First-principles data

According to LAK on r2SCAN geometries, an O atom (bonded to 3 In; 3.98 Å from the defect) at an O vacancy (charge 0; the missing O was bonded to 2 In and 2 Zn; nearest metals Zn at 1.5 Å, In at 1.9 Å, In at 2.3 Å, Zn at 2.3 Å and Zn at 3.5 Å) in amorphous InGaZnO_x (In/Ga/Zn molar ratio 3/1/1) (remark: such values missed their lab check; a learned potential made the glass; it may ionize in a larger cell) has a quadrupole coupling C_Q of ¹⁷O of 5.07 MHz.